DFT-PBE run on Cs2MnSnTe4 (space group Fddd), +3.6% uniaxial strain along [010], other dimensions held finished: total magnetic moment per atom = 0.62 Bohr magnetons per atom
PBE+D3(BJ) run on O4Pb3Zn (space group I4mm) (remark: without LO-TO splitting) finished: highest-frequency Γ mode without LO–TO splitting = 516 cm⁻¹
PET-MAD-S 1.6 (machine-learned potential) run on niobium-tin (space group Pm-3m), +2.4% shear strain between [001] and [110] finished: E_strain = 2.249 meV atom⁻¹, shear stress = 1.667 GPa
DFT-PBEsol run on Cd6Se5Te (space group P3m1) (remark: doubtful: the gap is so narrow that the bands may be crossed or inverted) finished: calculated band gap E_g = 0.02 eV
DFT-PBE run on Li2NbO6Ta (space group R-3) finished: directionally averaged hole effective mass (harmonic mean) = 1.775 m_e, Voigt–Reuss–Hill shear modulus = 98.52 GPa, E_VRH = 240.5 GPa, C11 = 264.6 GPa, C12 = 50.41 GPa
DFT-PBEsol run on NiAs-type scandium monotelluride, +3% biaxial strain in the (0001) plane, other dimensions held (remark: without LO-TO splitting) finished: highest-frequency Γ mode without LO–TO splitting = 202 cm⁻¹
PBE+D3(BJ) run on AlBNP (space group P-6m2), -0.75% biaxial strain in the (0001) plane finished: E_strain = 3.074 meV atom⁻¹, ⟨σ_∥⟩ (tension positive) = -4.675 GPa
DFT-PBEsol run on WMoSe4, sheet, +1.5% uniaxial strain in its plane, at right angles to a shortest lattice vector (remark: without LO-TO splitting) finished: highest-frequency Γ mode without LO–TO splitting = 341 cm⁻¹